DFT results

r²SCAN run on monoclinic In₂Ga₅N₄As₃ [Cm] finished: avg. NN distance at the N site (4 neighbors) = 2.071 Å